DFT results

Hf6CuTe2, (10-10) film, about 13 Å thick (on the ordered crystal's own axes), with Zr for the outermost Hf | HSE06 (remark: doubtful: the cells may be in different spin or electronic states, so their differences needn't come from the stated change) | WF: 3.4 eV